Computed values

According to PBEsol, MnFe$_2$Ni [P3m1, #156] (remark: doubtful) has a density of states N(E) averaged over approximately E$_F$ ± 0.2 eV of 1.278 states/eV per atom, an avg. Fermi velocity v$_F$ of 2.503 10⁵ m/s, a spin polarization ratio near the Fermi energy of -6.99 % and a largest on-site spin moment of 1.955 Bohr magnetons.

According to WC, D022 VNi3 [I4/mmm] has a density of states N(E) averaged over approximately E$_F$ ± 0.2 eV of 0.697 states/eV per atom and an avg. Fermi velocity v$_F$ of 2.630 10⁵ m/s.

According to PBEsol, TaMnB4 [R3m] (-1% biaxial strain in the (0001) plane) has a density of states N(E) averaged over approximately E$_F$ ± 0.2 eV of 0.411 states/eV per atom, a spin polarization ratio near the Fermi energy of 16.31 %, a largest on-site spin moment of 1.265 Bohr magnetons, a strain energy of 3.729 meV per atom and an average in-plane stress (tensile positive) of -6.038 GPa.

According to LDA, VFe$_2$Co [P4/mmm, #123] (under uniaxial strain of +1.5% in the [100] direction) (remark: doubtful) has a density of states N(E) averaged over approximately E$_F$ ± 0.2 eV of 1.069 states/eV per atom, an avg. Fermi velocity v$_F$ of 2.030 10⁵ m/s, a spin polarization ratio near the Fermi energy of -67.25 % and a largest on-site spin moment of 1.679 Bohr magnetons.